Simulation summary

Compound, Space group, Case, Theory, Result
Pt1 Se4 V1, C2/m, -, MS2, D(E) averaged from about 0.2 eV below to about 0.2 eV above EF 0.445 states/eV per atom; spin polarisation near the Fermi level 52.72 %; largest local magnetic moment (spin contribution) 1.536 μB
Cs2 Li2 O4 Rh1, Immm, +3% biaxial strain in the (001) plane, PBEsol, D(E) averaged from about 0.2 eV below to about 0.2 eV above EF 0.378 states/eV per atom; spin polarisation near the Fermi level -90.09 %; largest local magnetic moment (spin contribution) 0.538 μB; half-trace of the in-plane stress tensor (compression negative) 3.889 GPa